Relaxed structures from a DFT study of Tc on Hf's site in HfO2 (P21/c)

They can include metastable forms, forms that only their symmetry keeps from distorting, and reference structures, such as a clean host or a free molecule. Many lattices were held, and may come from another functional. Learned potentials proposed many of the starting structures, and made any amorphous part.

A supercell with the defect (47 Hf, 96 O and 1 Tc atoms, charge -2, net moment 3 μB), relaxed in HSE06:
144
Lattice="-4.2489 10.3633 -5.2169 4.2489 10.3633 5.2169 11.0918 -5.1816 -5.2374" pbc="T T T"
Hf 7.731 5.406 -8.922
O 6.163 6.525 -7.93
O 6.643 3.848 -7.723
O 6.651 9.027 -7.727
O 8.479 0.859 -7.027
O 8.462 6.027 -7.013
O 3.361 6.061 -7.027
O 8.48 11.228 -7.043
Hf 5.082 4.973 -6.753
Hf 5.088 10.152 -6.761
Hf 7.305 2.369 -6.319
Hf 2.175 7.574 -6.312
Hf 7.302 7.556 -6.312
O 9.026 3.445 -6.051
O -1.196 8.6 -6.052
O 9.023 -1.732 -6.035
O 3.932 3.48 -6.031
O 9.025 8.631 -6.046
O 3.912 8.65 -6.034
O 10.844 1.26 -5.354
O 10.839 6.439 -5.356
O 10.849 11.618 -5.36
O 10.842 -3.941 -5.284
O 5.737 1.261 -5.34
O 0.627 6.438 -5.338
O 5.733 6.445 -5.333
O 0.639 11.624 -5.326
O 5.751 11.62 -5.342
O 6.249 3.945 -5.118
O 1.096 9.109 -5.11
O 6.223 9.111 -5.127
O 8.064 12.08 -4.451
O 8.039 1.723 -4.425
O 2.926 6.931 -4.42
O 8.042 6.912 -4.422
O 2.953 12.066 -4.423
O -2.221 12.139 -4.343
Hf 9.761 2.801 -4.155
Hf -0.465 7.99 -4.151
Hf 9.775 7.986 -4.158
Hf 9.772 13.186 -4.165
Hf 9.768 -2.38 -4.15
Hf 4.683 2.852 -4.131
Hf 4.652 7.996 -4.148
Hf -0.476 13.163 -4.143
Hf 4.666 13.159 -4.131
Hf 6.858 0.209 -3.694
Hf 11.984 0.212 -3.715
Hf 1.76 5.402 -3.7
Hf 6.879 5.406 -3.698
Hf 11.98 5.403 -3.702
Hf 1.747 10.578 -3.703
Hf 6.889 10.585 -3.706
Hf 12.004 10.577 -3.711
Hf 6.867 15.759 -3.69
O 8.594 -0.861 -3.427
O 8.592 4.311 -3.431
O 3.528 4.395 -3.434
O -1.629 9.508 -3.427
O 3.476 9.493 -3.414
O 8.605 9.488 -3.436
O 3.484 14.657 -3.414
O 8.59 14.682 -3.42
O 10.422 1.331 -2.743
O 5.32 1.357 -2.725
O 0.189 6.526 -2.73
O 5.321 6.535 -2.728
O 10.396 6.517 -2.741
O 0.182 11.684 -2.727
O 5.331 11.673 -2.726
O 10.446 11.699 -2.748
O 5.303 16.876 -2.729
O 5.806 -1.342 -2.519
O 10.884 3.837 -2.511
O 0.711 3.889 -2.496
O 5.8 3.861 -2.492
O 0.667 9.03 -2.5
O 5.805 9.033 -2.525
O 10.91 9.019 -2.519
O 0.667 14.181 -2.503
O 5.785 14.19 -2.494
O 7.714 11.299 -1.884
O 7.623 0.873 -1.819
O 7.621 6.033 -1.813
O 12.681 6.015 -1.803
O 2.502 6.07 -1.808
O 2.495 11.237 -1.82
O 2.497 16.396 -1.817
Hf 4.125 -0.183 -1.567
O 2.505 0.89 -1.626
Hf 9.352 10.145 -1.554
Hf -0.885 4.956 -1.527
Hf 4.208 4.965 -1.521
Hf 9.337 4.956 -1.534
Hf -0.895 10.147 -1.529
Hf 4.22 10.143 -1.535
Hf -0.886 15.323 -1.536
Hf 4.218 15.303 -1.518
Hf 1.308 2.339 -1.102
Hf 6.439 2.368 -1.08
Hf 11.577 2.382 -1.097
Hf 6.433 7.541 -1.104
Hf 11.561 7.54 -1.098
Hf 1.323 7.564 -1.084
Hf 1.34 12.736 -1.076
Hf 1.312 17.909 -1.103
Hf 6.465 12.695 -1.04
O 3.042 3.481 -0.8
O 8.167 3.454 -0.804
O 13.266 3.473 -0.809
O 8.157 8.644 -0.836
O 2.997 8.67 -0.795
O 3.028 13.832 -0.795
O 4.877 6.406 -0.122
O 9.989 6.428 -0.128
O 4.735 11.671 -0.124
O 5.283 8.976 0.034
O 0.218 3.938 0.12
O 5.367 3.909 0.111
O 10.47 3.921 0.111
O 0.219 9.112 0.114
O 10.474 9.107 0.088
O 0.235 14.296 0.11
O 5.35 14.3 0.115
O 0.252 19.47 0.135
O 2.052 6.902 0.806
O 7.185 6.903 0.791
O 12.283 6.91 0.802
O 2.027 12.111 0.826
O 2.067 17.267 0.815
Tc 6.251 10.552 0.868
O 7.181 12.288 0.884
Hf 3.772 7.993 1.115
Hf 8.908 7.996 1.071
Hf 3.811 13.131 1.134
Hf 6.013 5.386 1.513
O 7.803 9.546 1.735
O 2.611 4.319 1.804
O 2.577 9.502 1.794
O 2.618 14.676 1.819
O 4.436 6.438 2.468
O 4.266 11.807 2.636
O 4.774 8.884 2.775
Hf 3.407 10.168 3.653
